DFT results

crystal  space group  case  theory  remark  E_form [eV per atom]  experiment
ordered BiBr0.5I2.5  Cm  free-standing 2D crystal, 1L nanosheet  PBE+D3(BJ)  -  -0.75  -
BiTaN2S  P-6m2  -  DFT-PBEsol  -  -0.44  -
Cs2F6Hf  P-3m1  -  vdW-DF-C09  -  -3.84  -
BaCoGe2Mn  Fdd2  -  DFT-PBE  doubtful  -0.27  -
Al3N4Y  Cm  -  MACE-MPA-0 (machine-learned potential)  -  -1.30  -
Cd3Nb2P4  P-43m  -  DFT-r2SCAN  -  -0.09  -
AsLaTe  Pnma  -  PET-OMat-S+D3(BJ) (machine-learned potential)  -  -1.35  -
CuO4Sr2  I4/mmm  -  MACE-MPA-0 (machine-learned potential)  -  -1.95  -
Ag2AsPbSr2  P-6m2  -  MACE-MPA-0 (machine-learned potential)  -  -0.53  -
cubic CoGe  -  -  WC  doubtful: it includes the strain energy of another functional's geometry  -0.28  -
Y2Re4Si2BC  C2/m  -  DFT-PBEsol  -  -0.48  -
ilmenite-type GeMgO3  R-3  -  DFT-PBE  -  -2.13  GeMgO3 (phase not stated): formation enthalpy -1208.3 kJ/mol (298 K)
ordered W0.5Mo0.5Te2  Pmn21  -  PET-MAD-S 1.6 (machine-learned potential)  doubtful: it includes the strain energy of another functional's geometry  -0.18  -
Cu2GaInO4  P-3m1  -  MACE-MPA-0 (machine-learned potential)  -  -1.33  -
ordered Hf0.5Ti0.5N  Pmmn  -  MACE-MPA-0 (machine-learned potential)  -  -1.74  -
ordered W0.5Mo0.5Si2  C2/m  -  PET-OMAD-S (machine-learned potential)  -  -0.52  -
CCaFKO3  P-6m2  -  SevenNet-l3i5 (machine-learned potential)  -  -2.47  -
Si6Ti6V3W  P312  -  DFT-r2SCAN  -  -0.76  -
ordered W0.5Mo0.5S2  Cm  -  r2SCAN+D3(BJ)  -  -1.02  -
AlRe3  Fm-3m  -  DFT (LDA)  -  0.01  -
ordered Sb2Se0.5Te2.5  C2/m  -  DFT-PBE  doubtful: it includes the strain energy of another functional's geometry  -0.12  -
CdCs3F9Pb2  P-3m1  -  DFT-r2SCAN  -  -2.73  -
GeMgO6SnZn  R3  -  SevenNet-0 (machine-learned potential)  -  -1.85  -
HfNbO6Sr2  P21/c  -  RPBE  doubtful: it includes the strain energy of another functional's geometry  -2.83  -
ScVSn2  Pmn21  -  DFT-r2SCAN  doubtful: it includes the strain energy of another functional's geometry  -0.19  -
FH3Na4  Pm-3m  -  PET-MAD-S 1.6 (machine-learned potential)  -  -0.95  -
AgBr3Cl3Cs2In  Fmm2  -  DFT-PBEsol  -  -1.37  -
C3Li2Na  Imm2  -  optB88-vdW  doubtful: it includes the strain energy of another functional's geometry  -0.06  -
GeO4Ti  Pmmm  -  DFT-PBEsol  -  -2.42  -
Cd3Mg3S8Zn2  Pm  -  DFT-PBE  doubtful: it includes the strain energy of another functional's geometry  -0.95  -
CrP  P63/mmc  -  DFT-PBE  doubtful: it includes the strain energy of another functional's geometry  -0.46  CrP (Pnma): formation enthalpy -106.7 kJ/mol, or -0.5529 eV/atom (298 K, relative to red phosphorus)
Sb2SeTe2  R3m  -  r2SCAN+D4  doubtful: it includes the strain energy of another functional's geometry  -0.18  -